formula  symmetry  system  functional  result
(101) δ′-NTi$_{2}$ surface  -  14.9 Å thick  hybrid DFT (HSE06)  density of states within about 0.2 eV of the Fermi level 0.418 states/eV per atom
MoW  -  thin (111)-oriented layer, approximately 7 Å thick, with Ru on the outermost W sites  HISS  density of states within about 0.2 eV of the Fermi level 0.630 states/eV per atom
(101) Ba$_{2}$La$_{4}$O$_{2}$Sb$_{3}$ surface  #139  4.8 Å thick  DFT (r2SCAN)  density of states within about 0.2 eV of the Fermi level 1.050 states/eV per atom
Se$_{4}$Te$_{2}$Zr$_{3}$  #12  -  MS1  density of states within about 0.2 eV of the Fermi level 0.084 states/eV per atom
(110) CoNi$_{2}$Sn$_{4}$ surface  #12  11.3 Å thick  r2SCAN+rVV10  density of states within about 0.2 eV of the Fermi level 0.607 states/eV per atom
(11$\bar{2}$0) CrIr$_{2}$Pd surface  #166  6.7 Å thick  hybrid DFT (HSE06)  density of states within about 0.2 eV of the Fermi level 0.766 states/eV per atom
Bi$_{4}$Hf$_{5}$  #87  -  BEEF-vdW  density of states within about 0.2 eV of the Fermi level 1.008 states/eV per atom
(010) Ba$_{2}$CuZn surface  #38  14.0 Å thick  hybrid DFT (HSE06)  density of states within about 0.2 eV of the Fermi level 0.631 states/eV per atom
(11$\bar{2}$0) Al$_{2}$EuGe$_{2}$ surface  #164  8.4 Å thick  DFT (r2SCAN)  density of states within about 0.2 eV of the Fermi level 0.180 states/eV per atom; spin polarisation near the Fermi level 87.32 %; largest spin moment on one atom 6.933 μB
MoPt4  I4/m  (100) surface, 12.4 Å film  hybrid DFT (HSE06)  density of states within about 0.2 eV of the Fermi level 0.505 states/eV per atom
Hf3Ru2Pd  -  (101) film, about 12 Å thick ({310} on the underlying cubic axes), with Co for the outermost Ru  DFT (PBEsol)  density of states within about 0.2 eV of the Fermi level 0.780 states/eV per atom; spin polarisation near the Fermi level 3.94 %; largest spin moment on one atom 0.159 μB
Fe3Al4  I4/mmm  -  DFT (PBEsol)  density of states within about 0.2 eV of the Fermi level 0.391 states/eV per atom; spin polarisation near the Fermi level 29.67 %; largest spin moment on one atom 1.815 μB